| formula | symmetry | method | average QTAIM atomic volume of Y [Å3] | average QTAIM atomic volume of Al [Å3] |
|---|---|---|---|---|
| β-YAl3 | R-3m | r²SCAN | 16.2 | 20.5 |